Simulation summary

Crystal	Case	Method	Highest occupied eigenvalue aligned to the electrostatic vacuum potential on the atom's side [eV]	Lowest unoccupied eigenvalue aligned to the electrostatic vacuum potential on the atom's side [eV]
one K atom on free-standing monolayer 1H-MoS2 with three empty S columns about one ring	where it lands, in a periodic sheet of 75 atoms	r2SCAN+rVV10	-5.02	-4.54